According to phonons alone in PBEsol, with the spins held in order, at 300 K, Fe3Ni [Fm-3m] has a phonon-limited mean free path of electrons at 300 K of 39.1 nm and a phonon-limited resistivity at 300 K of 4.03 μΩ cm. At the phonons alone in PBEsol, with the spins held in order, at 300 K level, CsCl-type MnRh shows a phonon-limited mean free path of electrons at 300 K of 27.9 nm and a phonon-limited resistivity at 300 K of 6.60 μΩ cm. According to phonons alone in PBEsol, with the spins held in order, at 300 K, B2 FeCo has a phonon-limited mean free path of electrons at 300 K of 59.9 nm and a phonon-limited resistivity at 300 K of 2.44 μΩ cm. As measured, FeCo (phase not stated) has a resistivity of 7 μΩ cm (nominal 50% Fe, 50% Co alloy (Permendur)). According to phonons alone in PBEsol, with the spins held in order, at 300 K, Fe13Ir3 [P4/mmm] has a phonon-limited mean free path of electrons at 300 K of 7.4 nm and a phonon-limited resistivity at 300 K of 15.97 μΩ cm. At the phonons alone in PBEsol, with the spins held in order, at 300 K level, MnAl3 [I4/mmm] shows a phonon-limited mean free path of electrons at 300 K of 6.9 nm and a phonon-limited resistivity at 300 K of 31.56 μΩ cm. As measured, MnAl3 (phase not stated) has a resistivity of 500 μΩ cm. At the phonons alone in PBEsol, with the spins held in order, at 300 K level, ZrFe4Al8 [I4/mmm] shows a phonon-limited mean free path of electrons at 300 K of 11.9 nm and a phonon-limited resistivity at 300 K of 20.18 μΩ cm. According to phonons alone in PBEsol, with the spins held in order, at 300 K, GdTl3 [Pm-3m] has a phonon-limited mean free path of electrons at 300 K of 7.8 nm and a phonon-limited resistivity at 300 K of 19.18 μΩ cm. At the phonons alone in PBEsol, with the spins held in order, at 300 K level, GdB [Cmcm] shows a phonon-limited mean free path of electrons at 300 K of 5.1 nm and a phonon-limited resistivity at 300 K of 31.50 μΩ cm. According to phonons alone in PBEsol, with the spins held in order, at 300 K, Mn7Ni9 [I4/mmm] has a phonon-limited mean free path of electrons at 300 K of 13.3 nm and a phonon-limited resistivity at 300 K of 20.64 μΩ cm. At the phonons alone in PBEsol, with the spins held in order, at 300 K level, TaFePd6 [P4/mmm] shows a phonon-limited mean free path of electrons at 300 K of 20.7 nm and a phonon-limited resistivity at 300 K of 25.81 μΩ cm. At the phonons alone in PBEsol, with the spins held in order, at 300 K level, A-site-ordered perovskite BaLaCo2O6 [P4/mmm] shows a phonon-limited mean free path of electrons at 300 K of 5.7 nm and a phonon-limited resistivity at 300 K of 39.09 μΩ cm. According to phonons alone in PBEsol, with the spins held in order, at 300 K, MnFe2Ge3 [Cmmm] has a phonon-limited mean free path of electrons at 300 K of 4.5 nm and a phonon-limited resistivity at 300 K of 36.53 μΩ cm.